Crystal & Symmetry & Method & ΔEf [eV/atom] \\
\hline
Na2Zn2Al7P9 & Imm2 & LAK & -0.69 \\
rhombohedral CoHfO₃ & R3̄, No. 148 & r²SCAN+U & -2.75 \\